Calculated properties

According to r2SCAN+rVV10, SrMgSbBr [R-3m] has a ρ_calc of 4.10 g/cm³, a decomposition energy ΔE_d (compound minus competing phases) of 23 meV/atom and a cohesive energy E_c of 3.48 eV per atom. At the PBEsol level, ScTi2Ir3 [C2/m] shows a ρ_calc of 13.12 g/cm³, a decomposition energy ΔE_d (compound minus competing phases) of 50 meV/atom and a D(E_F) of 0.78 per eV per atom. According to r²SCAN, Y3Cu4Si4 [Immm] has a ρ_calc of 5.71 g/cm³, a decomposition energy ΔE_d (compound minus competing phases) of 13 meV/atom, a cohesive energy E_c of 4.91 eV per atom and a D(E_F) of 0.20 per eV per atom. According to r²SCAN, NaMg11Hf11TiB48 [P6/mmm] has a ρ_calc of 6.62 g/cm³, a cohesive energy E_c of 6.02 eV per atom and a D(E_F) of 0.115 per eV per atom. At the PBEsol level, BaTi2O5 [C2] shows a ρ_calc of 5.18 g/cm³. Experimentally, BaTi2O5 (C2) has a density of 5.2 g/cm³ (monoclinic, single crystal). At the r2SCAN+rVV10 level, Mg2Ge3As2Te [P-4m2] shows a ρ_calc of 4.35 g/cm³, a decomposition energy ΔE_d (compound minus competing phases) of 77 meV/atom and a cohesive energy E_c of 3.42 eV per atom. According to r²SCAN, BaLaSiO3N [Pnma] has a ρ_calc of 5.88 g/cm³ and a cohesive energy E_c of 6.30 eV per atom. At the r²SCAN level, phosphorus pentoxide [C2/c] shows a ρ_calc of 3.56 g/cm³, a decomposition energy ΔE_d (compound minus competing phases) of 62 meV/atom and a cohesive energy E_c of 5.05 eV per atom. Measurements on P2O5 (M (rhombohedral), R3c) find a density of 2.331 g/cm³ (195 K, gas volumetry). Measurements on P2O5 (phase not stated) find a cohesive energy of 4.9855 eV per atom (298 K). According to r²SCAN, KSc3Zr2N6 [P-3m1] has a ρ_calc of 4.77 g/cm³, a decomposition energy ΔE_d (compound minus competing phases) of 4 meV/atom and a cohesive energy E_c of 6.27 eV per atom. According to r2SCAN+rVV10, YBiTiO6 [P312] has a ρ_calc of 6.26 g/cm³ and a cohesive energy E_c of 5.79 eV per atom. According to r²SCAN, Cu3Se8 [R-3] has a ρ_calc of 6.02 g/cm³, a decomposition energy ΔE_d (compound minus competing phases) of 76 meV/atom, a cohesive energy E_c of 2.94 eV per atom and a D(E_F) of 0.77 per eV per atom. At the PBEsol level, MgSnGeO4 [Pnma] shows a ρ_calc of 4.21 g/cm³ and a decomposition energy ΔE_d (compound minus competing phases) of 79 meV/atom.